compound  case  functional  Si-O distance (bond to the leaving group) [Å]  magnitude of the imaginary frequency [cm-1]
second transition state in the aqueous cleavage of the Si-O bond of Si(OSi(OH)3)2F-OSi(OH)3 (a cluster model of SiO2) by OH⁻  3 further explicit waters, etchant at 1 mol/L, associative path; at this point: H transfer  B3LYP-D4/C-PCM  1.741  465